Calculated properties

KTlTe<sub>2</sub> (potassium thallium telluride) [I4/mcm] by HSE06 => computed least direct gap 1.02 eV
KLiSO4 [P63] by r2SCAN0 => computed least direct gap 8.48 eV, density 2.43 g/cm³, energy above competing phases -10 meV/atom; vs measured: density 2.393 g/cm³ (293 K)
K2TiTe3 [Cmc21] by PBE => computed least direct gap 0.53 eV
Cs2CdI4 [I-42m] by HSEsol => computed least direct gap 4.07 eV, density 4.28 g/cm³, energy above competing phases 32 meV/atom
Ge<sub>3</sub>SbI<sub>5</sub> [P3m1] by HSE06 => computed least direct gap 1.42 eV
BiCdO<sub>2</sub>F [P2<sub>1</sub>/m] by r²SCAN => computed least direct gap 3.25 eV
TaTlSI4 [C2] by HSE06 => computed least direct gap 2.11 eV
InAlS3 [P61] by HSEsol => computed least direct gap 3.57 eV, density 3.42 g/cm³, energy above competing phases 10 meV/atom
LiTlBaMgF<sub>6</sub> [F-43m] by HSE06 => computed least direct gap 6.61 eV, density 5.94 g/cm³, energy above competing phases 19 meV/atom
Bi2InTe3Cl3 [P31m] by HSE06 => computed least direct gap 2.44 eV, computed band gap with spin-orbit coupling 1.52 eV
β-sodium ferrite by HSE06 => computed least direct gap 4.69 eV, density 3.38 g/cm³; vs measured: density 3.36 g/cm³ (β, orthorhombic, calculated from X-ray cell)
RbAuCl3 [C2/m] by HSEsol => computed least direct gap 2.09 eV, computed band gap with spin-orbit coupling 1.90 eV, density 4.35 g/cm³, energy above competing phases -5 meV/atom
K<sub>2</sub>CO<sub>3</sub> (pearl ash) [P2<sub>1</sub>/c] by r2SCANh => computed least direct gap 5.46 eV, density 2.48 g/cm³, energy above competing phases -290 meV/atom; vs measured: density 2428 kg/m³ (293 K)
CdRh<sub>2</sub>Se<sub>4</sub> (cadmium rhodium selenide) [Fd-3m] by HSE06 => computed least direct gap 1.50 eV
KOH·H<sub>2</sub>O [P2<sub>1</sub>] by HSE06+D3 => computed least direct gap 6.37 eV, density 2.02 g/cm³, energy above competing phases 18 meV/atom
Eu<sub>2</sub>OsH<sub>6</sub> (europium osmium hydride) [Fm-3m] by r²SCAN => computed least direct gap 0.36 eV